First-principles data

Calculations on a-Ag$_{0.15}$Ge$_{0.14}$Sb$_{0.23}$Te$_{0.48}$ with r2SCAN+rVV10 (remark: a learned potential made the glass) yield a mass density ρ$_m$ of 6.230 g/cm³, a Young's modulus of elasticity of 28.723 GPa, a mean coordination number of 3.457, an average bond length of 2.827 Å and a ΔE$_{form}$ of 0.029 eV per atom.
Calculations on a-Hf$_{0.5}$Ti$_{0.22}$Zr$_{0.18}$Si$_{0.1}$O$_2$ with r2SCAN+rVV10 (remark: a learned potential made the glass) yield a mass density ρ$_m$ of 6.904 g/cm³, a Young's modulus of elasticity of 125.051 GPa, an average coordination number of the cations of 6.010, an average bond length of 2.047 Å and a ΔE$_{form}$ of -3.533 eV per atom.
Calculations on a-Hf$_{0.46}$Al$_{0.3}$Si$_{0.24}$O$_{1.85}$ with r2SCAN+rVV10 (remark: a learned potential made the glass) yield a mass density ρ$_m$ of 6.105 g/cm³, a Young's modulus of elasticity of 129.231 GPa, an average coordination number of the cations of 5.284, an average bond length of 1.946 Å and a ΔE$_{form}$ of -3.369 eV per atom.
With r2SCAN+rVV10, we obtain for a-Hf$_{0.9}$Ti$_{0.1}$O$_2$ (remark: a learned potential made the glass) a mass density ρ$_m$ of 8.976 g/cm³, a Young's modulus of elasticity of 148.337 GPa, an average coordination number of the cations of 6.310, an average bond length of 2.086 Å and a ΔE$_{form}$ of -3.689 eV per atom.